Simulation summary

[SCAN] K4AuCuAsP in Cm (remark: doubtful: it includes the strain energy of another functional's geometry): formation energy = -0.55 eV per atom
[r²SCAN] Ti3Cu in P4/mmm, (110) surface, 4.0 Å film: surface energy = 1.85 J/m²
[r²SCAN+D3(BJ)-ATM] W3MoSe7Te in Pm, neutral V_W defect (site 3 of 3), 24-atom simulation cell: computed gap between filled and empty levels = 0.023 eV
[r²SCAN+D4] Cs4HClBr2 in P2/m, Te_Cl defect, 1 out of 4 (remark: doubtful: it includes the strain energy of another functional's geometry): substitution energy = 3.71 eV
[r²SCAN+D3(BJ)] HfPt2S3Se3 in Cm, sheet, number of layers: 3: cleavage energy = 0.44 J/m²
[r²SCAN-L] PdNb2Se3S3 in Cm: density of states within about 0.4 eV of the Fermi level = 0.181 states/eV per atom
[HSE] Sr3TiO5 in I4/mcm: computed widest gap near the Fermi level = 4.711 eV, computed gap between filled and empty levels = 4.711 eV
[optB88-vdW] Mg2Cd3S4Te in R3m, (11-20) slab, t_film = 4.2 Å: electron affinity = 3.43 eV
[HSE] BaPdZn2 in R3m, (11-20) slab, t_film = 6.6 Å (remark: doubtful: it includes the strain energy of another functional's geometry): surface energy = 0.68 J/m²
[HSE] α-cristobalite BeF2 in P41212: lattice constant a = 4.843 Å, lattice constant c = 6.685 Å, density = 1.992 g/cm³, mean distance to the nearest neighbour = 1.546 Å, shortest distance between two atoms = 1.546 Å; vs lab value: BeF2 (amorphous): density = 1.986 g/cm³ (298 K)
[HISS] Ti5Ru4Cu in P4/m, (110) slab, t_film = 14.4 Å: computed band gap = 0.00 eV
[r²SCAN+D3(BJ)-ATM] ZrNbB2 in Amm2: density of states within about 0.4 eV of the Fermi level = 0.377 states/eV per atom
[PBEsol+D3(BJ)] In5AlPSb5 in P1, neutral V_In defect (site 5 of 5), relative to the pure elements, supercell of 36 atoms (remark: doubtful: it includes the strain energy of another functional's geometry): formation energy = 2.26 eV
[GGA-PBEsol] Li2NiIn in F-43m, (110) slab, t_film = 4.3 Å: computed band gap = 0.00 eV
[HSE] orthorhombic Ba2SiO4, Sb_Si defect, 1 out of 4 (remark: doubtful): computed widest gap near the Fermi level = 1.821 eV
[WC] Ti4Cu3Al in P4mm: density of states within about 0.4 eV of the Fermi level = 0.598 states/eV per atom